DFT results

Ni2As in P-62m, no. 189 / MACE-MPA-0 (machine-learned potential) / volume 12.6 Å³ per atom
Al2B2AsP2Sb in P1, no. 1 / GGA-PBEsol / density of states within about 0.4 eV of the Fermi level 0.160 states/eV per atom / energy of mixing from Al2B2As3Sb and Al2B2P3Sb in the Cm structure -3.697 meV/atom
RuMo in R-3m, no. 166, (11-20) slab, 9.7 Å thick film / GGA-PBE / surface energy 2.47 J/m²
ZrSi2-type HfGe2 / optB86b-vdW / density of states within about 0.4 eV of the Fermi level 0.277 states/eV per atom
Cs2GeF6 in Fm-3m, no. 225 / GGA-PBEsol / calculated band gap 6.08 eV
ordered CdS0.5Se0.5 in R-3m, no. 166, Se_{S}^0 center, cell size N_atoms = 28 / LDA / density of states within about 0.4 eV of the Fermi level 0.146 states/eV per atom
ordered Zr0.5Ti0.5O2 in P2/c, no. 13, (0 0 1) slab, 7.6 Å thick film / PBE+U / electron affinity 3.38 eV
In3GaSe3S in P3m1, neutral In-on-Ga antisite, 32-atom cell, from the pure elements / LDA / defect formation energy 0.06 eV
ordered In0.2Al0.8P in R3m, no. 160, (11-20) slab, 5.9 Å thick film / GGA-PBEsol / ionization potential 5.56 eV
BaSrH3NO6 in P-6, no. 174 / MACE-MPA-0 (machine-learned potential) / elastic Debye temperature 336.5 K
ZrPtS2Se2 in P3m1, no. 156, Br_{S} center (next to 3 Zr), substitution level 1/8 / r²SCAN+D3(BJ) / density of states within about 0.4 eV of the Fermi level 0.202 states/eV per atom
ordered Ga0.5Al0.5N, slab model of the (11-20) surface, ca. 8 Å thick, outermost gallium exchanged for boron / r²SCAN / calculated band gap 2.67 eV
HfZrTi2S8 in P2/m, no. 10, Cl_{S} center (site 3 of 4), 6.25% Cl doping / PBE+D3(BJ) / lattice constant a 6.033 Å / lattice constant b 3.483 Å / lattice constant c 11.34 Å / mean distance from the doped site to its 3 nearest neighbours 2.613 Å / change in volume per atom -0.215 %
KBr in R-3m, no. 166, Se_{Br} center, 1-in-16 doping, with -2.4% equibiaxial strain parallel to (111) / TPSS / net spin moment of the cell 1 μB / largest spin moment on one atom 0.492 μB
Mg7SeTe6 in R-3m, no. 166, V_{Mg}^0 center (site 4 of 4), cell size N_atoms = 42 / GGA-PBE / mean outward shift of the defect site's first shell of neighbours 0.045 Å / largest shift of a host atom 0.060 Å
ordered Hf0.5Zr0.5N in P4/mmm, no. 123, vanadium substitutional on hafnium, substitution level 1/8 / GGA-PBE / density of states within about 0.4 eV of the Fermi level 0.328 states/eV per atom / spin polarisation near the Fermi level 2.36 %